When CdIn2GeO6 [#187] (at 10 GPa) is calculated with r2SCAN meta-GGA, the relative volume change is -6.380 %.
We ran DFT (PBEsol) on Zn2Al2O5 [#194] (at 12 GPa) and found that its relative volume change is -5.591 %.
When SiC (carborundum) [#156] (at 1 GPa) is calculated with rev-vdW-DF2, the relative volume change is -1.107 %.
We ran r²SCAN+D3(BJ) on SnZnO2 [#99] (at 4 GPa) and found that its relative volume change is -9.569 %.
When Cd3SnS2Te2 [#123] (at 1 GPa) is calculated with r2SCAN meta-GGA, the relative volume change is -1.702 %.
We ran DFT (PBEsol) on NbZrGe2O8 [#115] (at 4.5 GPa) and found that its relative volume change is -2.673 %.
We ran r2SCAN meta-GGA on AgCu6In5 [#156] (at 4 GPa) and found that its relative volume change is -4.815 %.
We ran DFT (PBE) on MgY4ScOs2 [#166] (at 1.5 GPa) and found that its relative volume change is -1.710 %.
We ran DFT (PBE) on YAgOS [#119] (at 6 GPa) and found that its relative volume change is -6.461 %.
We ran DFT (PBEsol) on CsLaCl4 [#166] (at 3 GPa) and found that its relative volume change is -9.325 %.
We ran PBE+D3(BJ) on TaReSe3Te [#156] (at 3 GPa) and found that its relative volume change is -5.752 %.
We ran DFT (PBE) on Fe2Cu2InAl [#187] (at 10 GPa) and found that its relative volume change is -7.102 %.
We ran DFT (PBEsol) on KScSn2O6 [#123] (at 8 GPa) and found that its relative volume change is -4.370 %.
When lithium formate monohydrate (LiCH3O3) (at 4 GPa) is calculated with r²SCAN+D3(BJ), the relative volume change is -12.66 %.
We ran r2SCAN meta-GGA on MgCd2S3 [#186] (at 1.5 GPa) and found that its relative volume change is -2.328 %.
We ran DFT (PBEsol) on Cd5S3Se2 [#160] (at 4 GPa) and found that its relative volume change is -5.858 %.
When Li4NbO4 [#87] (at 12 GPa) is calculated with DFT (PBEsol), the relative volume change is -11.13 %.
We ran PBE+D3(BJ) on WAsBr [#187] (at 1.5 GPa) and found that its relative volume change is -2.340 %.
We ran r2SCAN meta-GGA on Ti3Mo2Cu5 [#156] (at 15 GPa) and found that its relative volume change is -8.047 %.
When layered perovskite Sr2MoO4 [I4/mmm] (at 6 GPa) is calculated with DFT (PBEsol), the relative volume change is -3.592 %.
When MgCdPb2O4 [P4mm] (at 4 GPa) is calculated with rev-vdW-DF2, the relative volume change is -11.46 %.
We ran DFT (PBEsol) on Nb2Si3C5 [#160] (at 4 GPa) and found that its relative volume change is -1.863 %.
We ran DFT (PBEsol) on HfZrSe4 [I-4m2] (at 3 GPa) and found that its relative volume change is -6.775 %.
We ran DFT (PBE) on HfSiO4 (hafnium(IV) silicate) [#164] (at 0.5 GPa) and found that its relative volume change is -0.523 %.
When Ge2Ga2Te5 [P-3m1] (at 3 GPa) is calculated with rVV10, the relative volume change is -6.769 %.
When NiCu2Zn [P4/mmm] (at 8 GPa) is calculated with DFT (PBE), the relative volume change is -4.836 %.
We ran DFT (PBE) on PbCd2ZnSe4 [#156] (at 6 GPa) and found that its relative volume change is -11.19 %.
We ran r2SCAN meta-GGA on Ba3TaTi2O9 [#123] (at 9 GPa) and found that its relative volume change is -4.517 %.
When Bi2TiAlO6 [#123] (at 9 GPa) is calculated with DFT (PBE), the relative volume change is -4.447 %.
When SnNbS2Se2 [P3m1] (at 2 GPa) is calculated with PBE+D3(BJ), the relative volume change is -3.892 %.
We ran DFT (PBE) on B6P (boron subphosphide) [#166] (at 4.5 GPa) and found that its relative volume change is -2.153 %.
We ran DFT (PBEsol) on NbAl2 [#139] (at 9 GPa) and found that its relative volume change is -5.929 %.